Simulation summary

1. ScTaO4 (space group C2/c, no. 15): HSE06+BSE binding energy E_bind of the lowest momentum-direct exciton 0.497 eV, energy of the first bright exciton 5.197 eV, refractive index n at 589 nm with electron-hole interaction 2.298
2. elpasolite Cs2NaYCl6: G0W0+BSE binding energy E_bind of the lowest momentum-direct exciton 1.800 eV, energy of the first bright exciton 6.830 eV, refractive index n at 589 nm with electron-hole interaction 1.700
3. BaSrCaSeO6 (space group F-43m, no. 216): HSE06+BSE binding energy E_bind of the lowest momentum-direct exciton 1.050 eV, refractive index n at 589 nm with electron-hole interaction 1.978
4. Mg2SiO4 (space group Cmc21, no. 36): HSE06+BSE binding energy E_bind of the lowest momentum-direct exciton 0.649 eV, energy of the first bright exciton 6.146 eV, refractive index n at 589 nm with electron-hole interaction 1.753 [experimental value: Mg2SiO4 (forsterite): refractive index = 1.67 (at 589 nm, single value for birefringent crystal)]